OH-terminated α-cristobalite SiO₂(101) bearing 4.9 single Si–OH groups per square nanometer, O atom (in C2H6GaO3; bonded to O and C) of the adsorbed product of the step O-GaMe2* + O3 → O-GaMe(CH2-OOOH)* (earlier: GaMe3 binds at O-H and loses Me as CH4), adsorbed at an areal density of 0.61/nm² by r2SCAN+rVV10 (remark: the product may have lower forms) => bond length O-O 1.42 Å, bond length O-C 1.44 Å, height above the adsorbate-free surface's top heavy atom 2.6 Å